Computed values

We ran HSE06 on In2GeS (I-42d) and found that its total magnetic moment per atom is 0.00 μB/atom. When potassium nickel phosphate (Pna2₁, #33) is calculated with r²SCAN+U, the formation energy per atom is -2.20 eV atom⁻¹. We ran r²SCAN on the Au₂ZnGa₂ (0001) surface (P-3m1, #164) and found that its vacuum work function is 4.63 eV. When Hf2Co3Ni4 (C2/m) is calculated with r²SCAN, the energy difference ΔE = E(AFM) − E(FM) with both states in the same structure is -9.8 meV per magnetic atom, the change in ferromagnetic stabilization energy per 1% increase in volume is 0.53 meV per magnetic atom, the ferromagnetic moment size normalised to that in the antiparallel configuration is 1.05 and the relative volume excess of the ferromagnetic state over the antiparallel spin state is 0.11 %. When CaMgAl (Imma, #74) is calculated with ab initio molecular dynamics (r²SCAN+rVV10, at a learned potential's melting point), the mean atomic volume of the crystal at the computed melting point from first-principles molecular dynamics is 25.46 Å³ per atom. We ran r²SCAN on MgAl₂SiN₄ (I-42m, #121) and found that its B0 is 202 GPa. When Zr₂PbC MAX phase is calculated with r²SCAN, the formation energy per atom is -0.79 eV atom⁻¹. We ran r²SCAN on Tc3Ir (P63/mmc) and found that its mean atomic volume is 14.1 Å³ per atom. When MnRhGe (Ima2) is calculated with r²SCAN, the maximum on-site magnetic moment is 3.93 μ_B, the abs(P(EF)) is 36 % and the energy by which FM order is favored over the best competing order is 51 meV per magnetic atom. We ran DD-r²SCANH with spin-orbit coupling on Cu₄P₃Se₄ (P-1, #2) and found that its offset of the lowest direct gap above the band gap computed with DD-r²SCANH is 0.22 eV. We ran r²SCAN on the (0001) surface of BiCo2O6 (P-31m) and found that its vacuum work function is 5.03 eV. When K₆Na₂MnW₆O₂₄·12H₂O (R-3m, #166) is calculated with r²SCAN+U+rVV10 (remark: the magnetic order is undecided), the maximum on-site magnetic moment is 2.72 μ_B, the volume magnetization μ0M is 0.04 T and the energy by which FM order is favored over the best competing order is 0.0 meV per magnetic atom. When ZrCu₂P₂ (P-3m1, #164) is calculated with r²SCAN, the crystallographic density Dx is 6.04 g/cm3, the decomposition energy (negative if stable) is -79 meV/atom, the atomisation energy per atom is 4.83 eV atom⁻¹ and the density of states at the Fermi level is 0.11 per eV per atom. We ran the RPA on the volume (on r²SCAN's orbitals) on Pd3CuH2 (Cmmm) and found that its RPA equilibrium volume is 10.33 Å³ per atom. We ran r²SCAN on Cs₂ZrBi₂ (Ibam, #72) and found that its mean atomic volume is 50.1 Å³ per atom. We ran r²SCAN on Cu₂ZnCl₄ (I-42m, #121) and found that its mean atomic volume is 21.6 Å³ per atom.